Calculated properties

WRu2Zn (P4/mmm), (110) surface plane, thickness t = 6.5 Å by PBEsol -> E_vac − EF 5.0 eV
Sc4AsSe4 (I4/m), (110) surface, 18.0 Å film by r²SCAN -> E_vac − EF 3.7 eV
Cu2NiO3 (Pmmn), (100) surface plane, thickness t = 3.9 Å by PBEsol (remark: not the ground state; doubtful) -> E_vac − EF 5.3 eV
Ni4ZnO5 (Immm), (001) surface plane, thickness t = 7.3 Å by PBEsol (remark: not the ground state; doubtful) -> E_vac − EF 4.6 eV
V4SnC2Se (P-6m2), (11-20) surface plane, thickness t = 4.6 Å by HSE06 -> E_vac − EF 4.2 eV
EuRhSi3 (I4mm), (100) surface plane, thickness t = 6.2 Å by r²SCAN -> E_vac − EF 4.0 eV
SrMg2AuGa (I4mm), (100) surface, 4.4 Å film by HSEsol -> E_vac − EF 2.9 eV
VCr3 (Cmcm), (010) surface plane, thickness t = 8.0 Å by PBEsol -> E_vac − EF 4.9 eV